Simulation summary

At the r2SCAN level, a (001)-oriented tetragonal LaNiCuSi2 surface [P4/nmm] (terminated by half a layer of La, with Ni beneath and, on the other side, terminated by half a layer of La, with Si beneath) shows a mean surface energy of 1.75 J/m² and a mean tensile surface stress averaged over directions of 0.8 N/m. At the r²SCAN+rVV10 with HSE06 band edges level, P on Si's site in AgCuZnSiTe4 [I-4] (in the growth that favours it most) shows a formation energy with Fermi level at valence band top (charge +1) of 1.11 eV, a formation energy with Fermi level at valence band top (charge 0) of 1.44 eV and a formation energy with Fermi level at valence band top (charge -1) of 2.18 eV. According to r²SCAN with HSE06 band edges, K replacing Ba in monoclinic Ba2MgSi2O7 (optimal growth conditions for forming the defect) (remark: further charges may be stable) has a formation energy with Fermi level at valence band top (charge 0) of 1.40 eV and a formation energy with Fermi level at valence band top (charge -1) of 2.89 eV. At the r²SCAN+U level, the (001) surface of K2NiO2 [I4/mmm] (ending in K over O, from the bulk band edges) shows an ionization energy of 3.7 eV.